Computed values

TlHg2Cl5 (space group P2_1/m, No. 11) was studied in HSE06, where its calculated energy gap equals 3.79 eV.
Within r2SCAN, Ti4Fe5Sb4 (space group P-43m, No. 215) is found to have a cell volume per atom of 16.6 A^3/atom.
Within r2SCAN, Mg2IrTcO6 (space group P2_1/c, No. 14) is found to have an energy of the lowest non-ferromagnetic order relative to the ferromagnetic state of -8 meV per magnetic atom.
Within HSE06, YPaO4 (space group P4/mmm) is found to have a total magnetic moment per atom of 0.00 Bohr magnetons per atom.